Calculated properties

Calculations on the aqueous cleavage of the Si-Ge bond of Si(GeH3)(OH)2-GeH3 (a cluster model of SiGe) by F⁻ (4 further explicit waters, etchant at 1 mol/L, associative path) with ωB97M-V/SMD//B3LYP-D4 (remark: this method missed its lab check; ωB97M-V's barriers for Ge and SiGe are far above those from measured etch rates) yield a Gibbs energy barrier at 25 °C (largest rise from the reactants or any minimum reached first) of 29.9 kJ/mol, a log10 of the Eyring rate per bond in s⁻¹ (25 °C, 1 mol/L of etchant) of 7.6 and a log10 of the second-order Eyring rate constant per bond in L mol⁻¹ s⁻¹ (25 °C, dilute limit) of 7.6.
Calculations on Si–Si scission by HF(aq) in SiH3-SiH3 (Si cluster model) (extra explicit waters: 6, etchant: 1 M, mechanism: associative) with ωB97M-V/C-PCM//B3LYP-D4 (remark: this method missed its lab check) yield a Gibbs energy barrier at 25 °C (largest rise from the reactants or any minimum reached first) of 103.7 kJ/mol and a log10 of the Eyring rate per bond in s⁻¹ (25 °C, 1 mol/L of etchant) of -5.4.
With ωB97M-V/C-PCM//B3LYP-D4, we obtain for the aqueous-phase germanium–silicon bond oxidation of Ge(SiH3)3-SiH3 (a model cluster for SiGe) with H2O2 as the oxidant and F⁻ present (3 more explicit waters, c(etchant) = 1 mol/L, etchant preassembled, oxidation in multiple steps) (remark: this method missed its lab check; ωB97M-V's barriers for Ge and SiGe are far above those from measured etch rates) a Gibbs energy barrier at 25 °C (largest rise from the reactants or any minimum reached first) of 85.5 kJ/mol and a log10 of the Eyring rate per bond in s⁻¹ (25 °C, 1 mol/L of preassociated etchant) of -2.2.
With ωB97M-V/SMD//B3LYP-D4, we obtain for the aqueous cleavage of the Si-O bond of Si(OH)3-OB(OH)2 (a cluster model of borosilicate glass) by F⁻ with NH4⁺ (3 further explicit waters, etchant at 1 mol/L, its parts already together, associative path) (remark: this method missed its lab check) a Gibbs energy barrier at 25 °C (largest rise from the reactants or any minimum reached first) of 48.5 kJ/mol and a log10 of the Eyring rate per bond in s⁻¹ (25 °C, 1 mol/L of preassociated etchant) of 4.3.
Calculations on Si-Si bond breaking in SiH2-Si by H2O with H3PO4 assistance, edge site, ten-atom Si cage with H termination, (100)-face cluster model, aqueous (3 extra explicit H2O, [etchant] = 1 M, direct route, no adduct) with ωB97M-V/C-PCM//B3LYP-D4 (remark: this method missed its lab check) yield a Gibbs energy barrier at 25 °C (largest rise from the reactants or any minimum reached first) of 146.3 kJ/mol and a log10 of the Eyring rate per bond in s⁻¹ (25 °C, 1 mol/L of etchant) of -12.8.
Calculations on Si–Ge bond cleavage in Si(GeH3)3-GeH3 (SiGe cluster model) by HF2⁻ and NH4⁺ in aqueous solution (1 M pre-complexed etchant, +3 explicit H2O, associative route, alternative to the lowest route found) with PBE0-D3(BJ)/SMD//B3LYP-D4 (remark: this method missed its lab check; ωB97M-V's barriers for Ge and SiGe are far above those from measured etch rates) yield a Gibbs energy barrier at 25 °C (largest rise from the reactants or any minimum reached first) of 122.3 kJ/mol.
Calculations on the NH3-facilitated splitting of the Si–N linkage of Si(NH2)(OH)2-NHSiH3 (a molecular model of silicon nitride) by water in aqueous media (extra explicit waters: 3, etchant: 1 M, mechanism: associative) with ωB97M-V/SMD//B3LYP-D4 (remark: this method missed its lab check; ωB97M-V's Si-N barriers are far below those from measured etch rates) yield a Gibbs energy barrier at 25 °C (largest rise from the reactants or any minimum reached first) of 49.5 kJ/mol, a log10 of the Eyring rate per bond in s⁻¹ (25 °C, 1 mol/L of etchant) of 4.1 and a log10 of the second-order Eyring rate constant per bond in L mol⁻¹ s⁻¹ (25 °C, dilute limit) of 4.1.
Calculations on the aqueous cleavage of the Si-O bond of Si(OH)3-OSi(OH)3 (a cluster model of SiO2) by H3PO4 (no further explicit waters, etchant at 1 mol/L, associative path) with ωB97M-V/C-PCM//B3LYP-D4 (remark: this method missed its lab check) yield a Gibbs energy barrier at 25 °C (largest rise from the reactants or any minimum reached first) of 78.3 kJ/mol and a log10 of the Eyring rate per bond in s⁻¹ (25 °C, 1 mol/L of etchant) of -0.9.
With LC-ωPBE-D3(BJ)/SMD//B3LYP-D4, we obtain for Si–O bond scission in Si(CH3)(OH)2–OSiH3 (low-k SiCOH cluster model) by H3PO4 together with H3O⁺ in water (with 3 extra water molecules treated explicitly, 1 mol L⁻¹ preassembled etchant, via an associative pathway) (remark: this method missed its lab check) a Gibbs energy barrier at 25 °C (largest rise from the reactants or any minimum reached first) of 81.8 kJ/mol and a log10 of the Eyring rate per bond in s⁻¹ (25 °C, 1 mol/L of preassociated etchant) of -1.5.
Calculations on Ge-Ge scission by OH⁻(aq) (Ge model cluster: GeH2(GeH3)-GeH3) (no added explicit water, 1 mol L⁻¹ etchant, associative reaction path) with DLPNO-CCSD(T)/CBS//B3LYP-D4 plus ωB97M-V/SMD solvation (remark: this method missed its lab check; with so few waters the barrier may be far off; ωB97M-V's barriers for Ge and SiGe are far above those from measured etch rates) yield a Gibbs energy barrier at 25 °C (largest rise from the reactants or any minimum reached first) of 80.7 kJ/mol and a log10 of the Eyring rate per bond in s⁻¹ (25 °C, 1 mol/L of etchant) of -1.3.
Calculations on the cleavage of the W–O bond by aqueous OH⁻ in the WO2(OH)-OWO2OH cluster model of WO3 (extra explicit H2O: 2, etchant: 1 mol/L, reaction type: hydrolysis) with LC-ωPBE-D3(BJ)/SMD//B3LYP-D4 (remark: this method missed its lab check; rough, as its top isn't a saddle; the metal has fewer neighbors than in many solids, so may react far more easily than its film; the metal may hold too few waters; ωB97M-V's barriers on metals are below measured ones; forms with a further bridge, which can be much lower, were left out) yield a Gibbs energy barrier at 25 °C (largest rise from the reactants or any minimum reached first) of 26.4 kJ/mol and a log10 of the Eyring rate per bond in s⁻¹ (25 °C, 1 mol/L of etchant) of 8.2.
With PBE0-D3(BJ)/SMD//B3LYP-D4, we obtain for the aqueous cleavage of the Si-N bond of Si(CH3)(NH2)2-NHSiH3 (a cluster model of SiCN) by two HF (3 further explicit waters, etchant at 1 mol/L, its parts already together, associative path) (remark: this method missed its lab check; probably overstates the barrier, as another protonated group would leave first; ωB97M-V's Si-N barriers are far below those from measured etch rates) a Gibbs energy barrier at 25 °C (largest rise from the reactants or any minimum reached first) of 42.3 kJ/mol and a log10 of the Eyring rate per bond in s⁻¹ (25 °C, 1 mol/L of preassociated etchant) of 5.4.
Calculations on the aqueous-phase reaction of Si(OH)2F-OH with water that breaks the Si–O bond (+3 explicit H2O, pure H2O, associative, not the lowest path found) with r2SCAN-D4/SMD//B3LYP-D4 (remark: this method missed its lab check; a structure keeps a stray imaginary mode) yield a Gibbs energy barrier at 25 °C (largest rise from the reactants or any minimum reached first) of 46.6 kJ/mol.
With LC-ωPBE-D3(BJ)/SMD//B3LYP-D4, we obtain for the reaction in which HO2⁻ in water oxidizes the silicon–silicon bond of the Si model cluster Si(OH)3-SiH(SiH3)2 (3 extra explicit H2O, [etchant] = 1 M, multistep oxidation pathway) (remark: this method missed its lab check) a Gibbs energy barrier at 25 °C (largest rise from the reactants or any minimum reached first) of 60.7 kJ/mol and a log10 of the Eyring rate per bond in s⁻¹ (25 °C, 1 mol/L of etchant) of 2.2.